First-principles data

With r²SCAN+rVV10 with HSE06 band edges, we obtain for N on S's site in GeS2 (space group P42/nmc) a photoluminescence linewidth at 300 K for recombination of a conduction-band electron with the defect in charge state 0 of 0.43 eV. With HSE06, we obtain for SiP (space group R3m) a computed bandgap in the monolayer limit of 2.11 eV. With r2SCAN, we obtain for Bi on Ge's site next to Si on Ge's site in diamond-cubic Ge (space group Fd-3m) a lowest energy found at a separation of 4.01 Å relative to the nearest-neighbor pair (charge state +1) of -0.04 eV, a lowest energy found at a separation of 4.71 Å relative to the nearest-neighbor pair (charge state +1) of -0.03 eV and a lowest energy found at a separation of 5.68 Å relative to the nearest-neighbor pair (charge state +1) of -0.04 eV. With r²SCAN with HSE06 band edges, we obtain for a Ge-site vacancy in CdGeN2 (space group I-42d) a trap level Et − Ev (4+/2+) of 0.51 eV and a trap depth Ec − Et (4+/2+) of 1.51 eV.